Computed values

[DFT (LDA)] Zr2PdCu (P4/mmm, tetragonal), uniaxial strain ∥ [110]: +1%: DOS near E_F (about ±0.2 eV) = 1.100 states/eV per atom, average Fermi velocity = 3.302 10⁵ m/s
[BLYP] NbCu2 (P6/mmm): DOS near E_F (about ±0.2 eV) = 0.320 states/eV per atom, average Fermi velocity = 5.331 10⁵ m/s, Voigt–Reuss–Hill shear modulus = 71.25 GPa, Young's modulus (Voigt–Reuss–Hill average) = 185.0 GPa, elastic tensor component C11 = 265.5 GPa, elastic tensor component C12 = 99.96 GPa
[DFT (r2SCAN)] gamma-MoC (P-6m2, hexagonal), uniaxial strain ∥ [1-100]: +2%: DOS near E_F (about ±0.2 eV) = 0.201 states/eV per atom, average Fermi velocity = 5.750 10⁵ m/s, strain energy = 7.273 meV atom⁻¹, uniaxial normal stress (compression negative) = 11.06 GPa
[mBEEF] SrZrSb2 (R-3m, rhombohedral): DOS near E_F (about ±0.2 eV) = 0.205 states/eV per atom, average Fermi velocity = 5.751 10⁵ m/s
[OFR2] ZrAg3 (P4/nmm, tetragonal): DOS near E_F (about ±0.2 eV) = 0.504 states/eV per atom
[MS-B86bl] SbGa3N2P2 (P3m1), on the lattice of SbAl3N2P2: DOS near E_F (about ±0.2 eV) = 0.187 states/eV per atom
[OFR2] NiMo2Si2 (C2/m), +2% uniaxial strain along [001]: DOS near E_F (about ±0.2 eV) = 0.471 states/eV per atom
[DFT-PBEsol] Nb2VN3 (R32, rhombohedral), uniaxial strain ∥ [1-100]: +1.6%: DOS near E_F (about ±0.2 eV) = 0.147 states/eV per atom, strain energy = 3.614 meV atom⁻¹, uniaxial normal stress (compression negative) = 7.511 GPa
[DFT-PBEsol] WZnAl2 (I-4m2, tetragonal): DOS near E_F (about ±0.2 eV) = 0.133 states/eV per atom, relative energy vs. the I4/mmm polymorph = 30.82 meV atom⁻¹
[hybrid DFT (HSE06)] Mo5Ag3 (Cmm2, orthorhombic): DOS near E_F (about ±0.2 eV) = 0.548 states/eV per atom
[DFT (r2SCAN)] LaAgZn2 (Fm-3m), on the lattice of ZrAgZn2: DOS near E_F (about ±0.2 eV) = 0.269 states/eV per atom, average Fermi velocity = 5.870 10⁵ m/s
[v2-sregTM] CrSn2 (P6222, hexagonal), (0001) in-plane biaxial strain of -0.75%: DOS near E_F (about ±0.2 eV) = 0.611 states/eV per atom, spin polarisation near the Fermi level = 0.38 %, maximum local spin moment = 2.847 Bohr magnetons